* Ta7Ru6B8 (11-20) surface (space group P6/m): r2SCAN+rVV10 surface energy 3.57 J/m²
* sinoite (Si2ON2): HSE06 (remark: without LO-TO splitting) top optical phonon 1089 cm⁻¹
* KBa8Ag7Te8F8 (110) surface (space group I-4m2): r2SCAN+rVV10 surface energy 0.69 J/m²
* TiPd5Si (space group P4/mmm): r2SCAN (remark: the magnetic order is undecided) largest atomic moment 0.18 μB, magnetisation 0.00 T, size of the spin polarisation at Fermi level 0.00 %, lead of parallel spins over the best other order 0.0 meV per magnetic atom
* Mg3ZnSe4 (space group Pmn21): HSE06 computed band gap 3.31 eV
* Sc3Mg4Al (space group Immm): PBEsol volume 21.5 Å³ per atom
* Dy4Ni3Ir (space group Pmm2): r2SCAN energy of formation -0.56 eV per atom
* MoPt3Si4 (space group Pnma): r2SCAN density 11.14 g/cm³, energy above competing phases -2 meV/atom, cohesive energy 5.83 eV/atom, states at Fermi level 0.20 per eV per atom
* La3AlSe6 (space group Cmc21): HSE06 volume 29.5 Å³ per atom
* In2SnSe4 (space group Fddd): r2SCAN+rVV10 density 5.64 g/cm³, energy above competing phases 43 meV/atom, cohesive energy 3.37 eV/atom
* K2ZnGeH(SH)S3 (space group P-1): derived from HSE06, and from the study of self-trapping (r2SCAN, with the carrier's self-interaction removed), with any spin-orbit correction computed band gap, with any spin-orbit shift, less the depth of the self-trapped hole's level 2.49 eV
* Tl2ZnGeTe4 (space group I-42m), (110) surface: r2SCAN+rVV10 (remark: may be polar) surface energy 0.56 J/m²
* La3RuGe3 (011) surface (space group Cmcm): r2SCAN work function 2.71 eV
* Cu8Al3 (space group C2/m): r2SCAN+rVV10 density 7.41 g/cm³, energy above competing phases 11 meV/atom, cohesive energy 4.22 eV/atom, states at Fermi level 0.28 per eV per atom
* ZrNb2Te6 (space group P-31m), no spin: r2SCAN+D4 computed band gap 0.00 eV
* Sr2SiS4 (space group P21/m), neutral vacancy on the S sublattice, S-rich: r2SCAN defect formation energy 3.01 eV
* Ti5Al2C3 (space group R-3m), H at infinite dilution: r2SCAN heat of solution of H on C's site -0.03 eV, heat of solution of H on C's site at saturation 0.87 eV, change of volume by one atom of H on C's site -2.2 Å³
* SrCaCu (space group Cmcm): r2SCAN+rVV10 energy of formation -0.04 eV per atom
* 3R beta-CuSCN (space group R3m): DD-RSH-CAM with spin-orbit coupling computed excess of the least direct gap over the band gap by DD-RSH-CAM 0.34 eV
* Cs12ScIr3F28 (110) surface (space group Immm): r2SCAN surface energy 0.17 J/m²
* GaTi8N4 (space group I4/m), P at an interstitial site: r2SCAN (remark: for that concentration alone) binding energy of one added P atom -0.44 eV
* TiSn4O10 (space group P-1): r2SCAN computed least direct gap 2.63 eV
* TiNb4Mo3 (space group R-3m): r2SCAN mean surface energy of the equilibrium shape 2.62 J/m², flatness of the equilibrium shape 1, elongation of the equilibrium shape 1, sphericity of the equilibrium shape 0.96, formation energy of a 5 nm particle 0.245 eV per atom
* Ca2Ni9Ga (space group Cmmm): r2SCAN shear modulus 67 GPa, Young's modulus 173 GPa